Simulation summary

When BaTcN3 in Cmcm is calculated with SevenNet-l3i5 (machine-learned potential), the bulk modulus K is 61 GPa. When SrMgGa4 in P-6m2 is calculated with PET-OMAD-S (machine-learned potential), the bulk modulus K is 48 GPa. When Ca₂In₂Se₅ in P3̄m1, #164 is calculated with PET-MAD-S 1.6+D3(BJ) (machine-learned potential), the bulk modulus K is 35 GPa. We ran PBEsol+D3 on CaZnOSe in P63mc and found that its bulk modulus K is 73 GPa. We ran PBEsol on GaAl₃SbAs₃ in Pmm2, #25 and found that its bulk modulus K is 66 GPa. We ran PET-OMAD-S (machine-learned potential) on Mg4SSeTe2 in P3m1 and found that its bulk modulus K is 41 GPa. When In₄P₃As in P3m1, #156 is calculated with PBEsol, the bulk modulus K is 63 GPa. When Ag₂AlGaS₄ in I4̄, #82 is calculated with PBEsol, the bulk modulus K is 74 GPa.